DFT results

We ran r2SCAN+rVV10 on a surface O atom (bonded to Hf, and to Ti of the adsorbate; 0.2 Å above the adsorbate-free surface's top heavy atom) beside intact adsorbed TiCl4 on amorphous HfO2 with 6.7 OH per nm² (coverage 0.84 per nm²) (remark: one small patch, and a learned potential made the glass; a bond of the surface opens) and found that its bond distance R(O–Hf) is 2.11 Å and its O(surface)-Ti(adsorbate) bond distance is 1.71 Å.